Computed values

Q: What does SCAN give for Mg7Be16N15 [C2/m]?
A: The theoretical density is 3.05 g/cc.

Task: estimate the r²SCAN+rVV10 result for WTeSe [R3m].
Answer: theoretical density 9.34 g/cc, energy relative to competing phases 48 meV/atom and cohesive energy of the solid 4.85 eV/atom

Q: What does r²SCAN+rVV10 give for Cs2CuGaAs2 [Ibam]?
A: The theoretical density is 5.12 g/cc and the cohesive energy of the solid is 2.95 eV/atom.

Q: What does DFT (r2SCAN) give for BeZnGe2As4 [Pc]?
A: The theoretical density is 5.10 g/cc, the energy relative to competing phases is 13 meV/atom and the cohesive energy of the solid is 3.28 eV/atom.

Q: What does DFT-PBEsol give for normal spinel Mg2TiO4?
A: The theoretical density is 3.62 g/cc and the energy relative to competing phases is 7 meV/atom.
Experiment gives it a density of 3520 kg/m³ (cubic).

Q: What does DFT (r2SCAN) give for NaLiRh5CuAu4In20 [Cm]?
A: The theoretical density is 9.04 g/cc, the energy relative to competing phases is 25 meV/atom, the cohesive energy of the solid is 3.34 eV/atom and the N(EF) is 0.37 per eV per atom.

Task: estimate the r²SCAN+rVV10 result for rocksalt YbS [Fm-3m].
Answer: theoretical density 8.08 g/cc, cohesive energy of the solid 5.17 eV/atom and N(EF) 0.524 per eV per atom
Experimentally, it has a density of 7.38 g/cm³ and a cohesive energy of 199.4 kcal/mol (mass spectrometry).

Task: estimate the r²SCAN+rVV10 result for Mg2ZnTeSe2 [Imm2].
Answer: theoretical density 4.11 g/cc, energy relative to competing phases 53 meV/atom and cohesive energy of the solid 3.31 eV/atom

Q: What does DFT (r2SCAN) give for LuMoN3 [C2/c]?
A: The theoretical density is 7.04 g/cc, the energy relative to competing phases is -2 meV/atom and the cohesive energy of the solid is 5.93 eV/atom.

Q: What does DFT (r2SCAN) give for Sc2Th2CN3 [R-3m]?
A: The theoretical density is 8.43 g/cc, the energy relative to competing phases is 178 meV/atom, the cohesive energy of the solid is 6.70 eV/atom and the N(EF) is 0.23 per eV per atom.

Q: What does DFT (r2SCAN) give for Ti3Al2C2 [R-3m] (no spin)?
A: The theoretical density is 4.01 g/cc, the cohesive energy of the solid is 5.94 eV/atom and the N(EF) is 0.219 per eV per atom.

Task: estimate the DFT (r2SCAN) result for Ti4Ge2N3 [R-3m].
Answer: theoretical density 5.86 g/cc, cohesive energy of the solid 5.89 eV/atom and N(EF) 0.438 per eV per atom

Task: estimate the r²SCAN+rVV10 result for NaLi9Pt7As4 [P-6].
Answer: theoretical density 9.26 g/cc, energy relative to competing phases 169 meV/atom, cohesive energy of the solid 3.89 eV/atom and N(EF) 0.28 per eV per atom

Task: estimate the DFT (r2SCAN) result for Y3NiTe2 [C2/m].
Answer: theoretical density 5.90 g/cc, energy relative to competing phases 86 meV/atom, cohesive energy of the solid 4.71 eV/atom and N(EF) 0.56 per eV per atom

Q: What does DFT (r2SCAN) give for Rh6InAl4Sn [Amm2]?
A: The theoretical density is 9.00 g/cc, the energy relative to competing phases is 48 meV/atom, the cohesive energy of the solid is 5.29 eV/atom and the N(EF) is 0.22 per eV per atom.

Task: estimate the DFT (r2SCAN) result for TaNbC2 [R-3m].
Answer: theoretical density 11.06 g/cc, energy relative to competing phases 18 meV/atom, cohesive energy of the solid 8.07 eV/atom and N(EF) 0.33 per eV per atom

Q: What does r²SCAN+rVV10 give for Cu2NS4 [C2/m]?
A: The theoretical density is 3.72 g/cc, the energy relative to competing phases is 68 meV/atom, the cohesive energy of the solid is 3.75 eV/atom and the N(EF) is 0.33 per eV per atom.

Q: What does r²SCAN+rVV10 give for Cd2Al6Te11 [C2]?
A: The theoretical density is 4.90 g/cc, the energy relative to competing phases is 8 meV/atom and the cohesive energy of the solid is 3.31 eV/atom.

Q: What does DFT (r2SCAN) give for ThZrN2 [R-3m]?
A: The theoretical density is 10.18 g/cc, the energy relative to competing phases is 47 meV/atom, the cohesive energy of the solid is 7.10 eV/atom and the N(EF) is 0.31 per eV per atom.

Q: What does DFT (r2SCAN) give for CaPt [P63/mmc]?
A: The theoretical density is 8.11 g/cc, the energy relative to competing phases is -8 meV/atom, the cohesive energy of the solid is 4.85 eV/atom and the N(EF) is 0.31 per eV per atom.

Task: estimate the r²SCAN+rVV10 result for Pd29Se4 [P4mm].
Answer: theoretical density 10.54 g/cc, energy relative to competing phases 37 meV/atom, cohesive energy of the solid 4.31 eV/atom and N(EF) 1.02 per eV per atom

Task: estimate the DFT (r2SCAN) result for Nb2CuZn2Al [Cmcm].
Answer: theoretical density 7.71 g/cc, energy relative to competing phases 7 meV/atom, cohesive energy of the solid 4.18 eV/atom and N(EF) 0.32 per eV per atom

Task: estimate the DFT (r2SCAN) result for Tl2WO4 [Pnma].
Answer: theoretical density 7.65 g/cc, energy relative to competing phases 10 meV/atom and cohesive energy of the solid 5.09 eV/atom
Measurements on Tl2WO4 (hexagonal) find a density of 7.854 g/cm³.

Task: estimate the HSEsol result for Mg13Cd7Zn14SnSe35 [P1].
Answer: theoretical density 4.65 g/cc